Calculations on wurtzite InP (-2.4% biaxial strain in the (11-20) plane) with PBEsol yield a strain energy of 11.71 meV atom⁻¹ and a ⟨σ_∥⟩ (tension positive) of -2.971 GPa.